Computed values

CuInSb (F-43m); WC (remark: doubtful); density of states within about 0.4 eV of the Fermi level: 0.482 states/eV per atom
D022 VAl3 (I4/mmm), Sc substituting for V, 1 in 9; HSE06 hybrid DFT; density of states within about 0.4 eV of the Fermi level: 0.203 states/eV per atom
nickel aluminate (I41/amd), platinum-on-aluminum substitution (Pt_Al), 1 in 8; r2SCAN meta-GGA; density of states within about 0.4 eV of the Fermi level: 0.155 states/eV per atom; spin polarisation near the Fermi level: -91.07 %; net spin moment of the cell: 7 μB; largest spin moment on one atom: 1.617 μB
SnY3Te2 (Immm), iodine-on-tellurium substitution (I_Te), 10% I; HSE06 hybrid DFT; density of states within about 0.4 eV of the Fermi level: 0.321 states/eV per atom